SnGe2S5Te (space group P1) by rVV10 (remark: without LO-TO splitting) → highest Γ-point phonon frequency 314 1/cm
sphalerite zinc(II) selenide, under +2.25% shear between [110] and [001] by DFT-HSE06 → calculated min. direct gap 2.363 eV [experiment: unstrained ZnSe (F-43m): band gap = 2.8 eV (bulk)]
As3SbSe2Te4 (space group R3m) by SevenNet-l3i5+D3(BJ) (machine-learned potential) (remark: without LO-TO splitting) → highest Γ-point phonon frequency 212 1/cm
TeO3 (space group R-3c) by DFT-r2SCAN → lowest zone-centre optic mode frequency (negative when imaginary) 226.9 1/cm, average high-frequency dielectric constant 4.544, orientationally averaged refractive index in the long-wavelength limit 2.132
hexagonal LiO (space group P63/mmc), -0.5% uniaxial strain along [11-20] by DFT-r2SCAN → average κL at 300 K 7.486 W/(m K), lattice contribution to the thermal conductivity normal to the c axis at 300 K 8.227 W/(m K), isotropic average of the lattice thermal conductivity tensor at 300 K in the absence of isotopic disorder 7.569 W/(m K)
SnTa2Mg (space group P4/mmm) by rMS-RPBEl → formation energy 0.11 eV atom⁻¹
Sc2TeS (space group R-3m) by r2SCAN+rVV10+SOC → average volume per atom 21.0 Å³/atom
Pt3LaP (space group P4mm) by DFT-PBEsol → formation energy -1.05 eV atom⁻¹
RuTaO4 (space group Cmmm) by PBEsol+DMFT → largest paramagnetic-state d-shell local moment at long times 0.877 Bohr magnetons, instantaneous d-shell moment (maximum over sites) 1.377 Bohr magnetons
GaMn5 (space group Cmmm) by PBEsol+DMFT → largest paramagnetic-state d-shell local moment at long times 2.776 Bohr magnetons, instantaneous d-shell moment (maximum over sites) 3.122 Bohr magnetons
VTiZrS6 (space group P3m1) by rVV10 → magnetic moment per atom 0.11 μB per atom
PdYAs (space group F-43m) by DFT-PBEsol → compression modulus 106 GPa